optB88-vdW on rev-vdW-DF2 geometries predicts that an ordered monolayer of the phosphonic acid C12H27O3P (R-PO(OH)2 → RPO3H* + ½ H2, R = dodecyl) on bare Ni(111) surface (1-molecule cell, 4.81 molecules/nm²) (remark: this kind of calculation missed its lab check; such changes were mostly too negative; noisy by about 0.05 eV) has a work function shift relative to the uncoated surface of -1.25 eV.
r2SCAN+rVV10 on rev-vdW-DF2 geometries gives an ordered monolayer of the carboxylic acid C7H6O2 (R-COOH → RCOO* + H*, R = phenyl, H* on a surface anion) on clean rutile TiO$_{2}$(110) slab (2-molecule cell, 5.23 molecules/nm²) (remark: this kind of calculation missed its lab check; sensitive to the slab's thickness; such changes were mostly too negative; not every molecule is bonded to the surface; protons moved, so the layer isn't quite the equation's product) a work function change upon coating (vacuum level shift, no band bending) of -2.50 eV.
BEEF-vdW on rev-vdW-DF2 geometries gives an ordered monolayer of the carboxylic acid C13H10O2 (R-COOH → RCOO* + ½ H2, R = biphenyl-4-yl) on bare Al(111) surface (2-molecule cell, 4.15 molecules/nm²) (remark: this kind of calculation missed its lab check; such changes were mostly too negative; a thicker slab binds a little more weakly) a work function shift relative to the uncoated surface of -1.40 eV.
r2SCAN+rVV10 on rev-vdW-DF2 geometries predicts that an ordered monolayer of the thiol C12H23F3S (R-SH → RS* + ½ H2, R = 12,12,12-trifluorododecyl) on bare Rh(111) surface (1-molecule cell, 3.22 molecules/nm²) (remark: this kind of calculation missed its lab check; such changes were mostly too negative) has a work function shift relative to the uncoated surface of -0.21 eV.